DFT results

amorphous gallium zinc oxide (Ga:Zn = 1:2 in atomic ratio) with interstitial hydrogen, structure 3, 156 atoms per cell, E$_{F}$ = E$_{C}$, μ = ½E(H$_{2}$) by r2SCAN (remark: a learned potential made the glass; the activation energy is too high, to judge by measurements) → formation energy of the most stable site plus percolation barrier for migration, charge +1 0.48 eV
H interstitial in amorphous In-Ga-Sn-O (In:Ga:Sn = 4:1:1), structure 1, 155 atoms per cell, E$_{F}$ = E$_{C}$, μ = ½E(H$_{2}$) by r2SCAN (remark: a learned potential made the glass; the activation energy is too high, to judge by measurements) → formation energy of the most stable site plus percolation barrier for migration, charge +1 -0.19 eV
V_O in a-In-Ga-Zn-O (In:Ga:Zn = 3:1:1), averaged over samples, E$_{F}$ at the CBM, relative to ½O$_{2}$ by r2SCAN (remark: a learned potential made the glass; not checked against measurements) → formation energy of the most stable site plus percolation barrier for migration, charge +2 2.84 eV
interstitial H in amorphous Ga-Zn oxide (Ga:Zn = 2:1), 168-atom sample no. 8, Fermi level at the conduction band minimum, against ½H2 by DD-PBE0 (remark: a learned potential made the glass; the activation energy is too high, to judge by measurements) → formation energy of the most stable site plus percolation barrier for migration, charge +1 1.77 eV
amorphous indium zinc oxide (In:Zn = 1:3 in atomic ratio) with interstitial hydrogen, structure 4, 153 atoms per cell, E$_{F}$ = E$_{C}$, μ = ½E(H$_{2}$) by r2SCAN (remark: a learned potential made the glass; the activation energy is too high, to judge by measurements) → formation energy of the most stable site plus percolation barrier for migration, charge +1 -0.03 eV
amorphous indium zinc oxide (In:Zn = 2:1 in atomic ratio) with interstitial hydrogen, structure 1, 168 atoms per cell, E$_{F}$ = E$_{C}$, μ = ½E(H$_{2}$) by r2SCAN (remark: a learned potential made the glass; the activation energy is too high, to judge by measurements) → formation energy of the most stable site plus percolation barrier for migration, charge +1 -0.34 eV
oxygen vacancy in amorphous mixed In–Ga oxide, metal ratio In:Ga = 1:1, structure 8, 180 atoms per cell, E$_{F}$ = E$_{C}$, μ = ½E(O$_{2}$) by r2SCAN (remark: a learned potential made the glass; not checked against measurements) → formation energy of the most stable site plus percolation barrier for migration, charge +2 3.37 eV
V_O in a-In-Ga-Zn-O (In:Ga:Zn = 3:1:2), structure 1, 168 atoms per cell, E$_{F}$ = E$_{C}$, μ = ½E(O$_{2}$) by HSE06 (relaxed in HSE06) (remark: a learned potential made the glass; not checked against measurements; corrected for the glass's own relaxation) → formation energy of the most stable site plus percolation barrier for migration, charge +2 2.52 eV
amorphous indium gallium oxide (In:Ga = 1:5 in atomic ratio) with interstitial hydrogen, structure 3, 180 atoms per cell, E$_{F}$ = E$_{C}$, μ = ½E(H$_{2}$) by r2SCAN (remark: a learned potential made the glass; the activation energy is too high, to judge by measurements) → formation energy of the most stable site plus percolation barrier for migration, charge +1 0.41 eV
V_O in a-In-Ga-Zn-O (In:Ga:Zn = 1:1:2), structure 3, 162 atoms per cell, E$_{F}$ = E$_{C}$, μ = ½E(O$_{2}$) by HSE06 (relaxed in HSE06) (remark: a learned potential made the glass; not checked against measurements) → formation energy of the most stable site plus percolation barrier for migration, charge +2 3.71 eV
H interstitial defect in amorphous Ga$_{2}$O$_{3}$, structure 4, 180 atoms per cell, E$_{F}$ = E$_{C}$, μ = ½E(H$_{2}$) by r2SCAN (remark: a learned potential made the glass; the activation energy is too high, to judge by measurements) → formation energy of the most stable site plus percolation barrier for migration, charge +1 1.00 eV
V_O in low-density a-InGaZnO$_{4}$ (5.53 g/cm³), structure 4, 168 atoms per cell, E$_{F}$ = E$_{C}$, μ = ½E(O$_{2}$) by HISS (remark: a learned potential made the glass; not checked against measurements; corrected for the glass's own relaxation) → formation energy of the most stable site plus percolation barrier for migration, charge +2 5.00 eV
amorphous indium gallium oxide (In:Ga = 1:2 in atomic ratio) with interstitial hydrogen, structure 8, 180 atoms per cell, E$_{F}$ = E$_{C}$, μ = ½E(H$_{2}$) by r2SCAN (remark: a learned potential made the glass; the activation energy is too high, to judge by measurements) → formation energy of the most stable site plus percolation barrier for migration, charge +1 0.47 eV
V_O in a-In-Ga-Zn-O (In:Ga:Zn = 5:1:3), structure 1, 168 atoms per cell, E$_{F}$ = E$_{C}$, μ = ½E(O$_{2}$) by HISS (remark: a learned potential made the glass; not checked against measurements; a lower path may be missing) → formation energy of the most stable site plus percolation barrier for migration, charge +2 3.64 eV
V_O in a-In-Ga-Zn-O (In:Ga:Zn = 2:1:1), structure 8, 171 atoms per cell, E$_{F}$ = E$_{C}$, μ = ½E(O$_{2}$) by DD-PBE0 (remark: a learned potential made the glass; not checked against measurements) → formation energy of the most stable site plus percolation barrier for migration, charge +2 4.04 eV
amorphous gallium zinc oxide (Ga:Zn = 5:1 in atomic ratio) with interstitial hydrogen, structure 6, 174 atoms per cell, E$_{F}$ = E$_{C}$, μ = ½E(H$_{2}$) by HSE06 (relaxed in HSE06) (remark: a learned potential made the glass; the activation energy is too high, to judge by measurements) → formation energy of the most stable site plus percolation barrier for migration, charge +1 1.14 eV